DFT results

With r2SCAN, we obtain for trigonal LiIrS2 (space group P-3m1) an orientationally averaged effective hole mass (harmonic average) of 0.761 m₀.